First-principles data

compound & space group & system & method & result \\
\hline
Cd4Mg2SSe4Te & C2/m & -0.75% biaxial strain in the (001) plane & N12 & atomic volume 21.9 Å³ per atom \\
Ag2F5OSb & Imm2 & - & r2SCAN+D3(BJ) & calculated direct gap Eg,dir 1.766 eV \\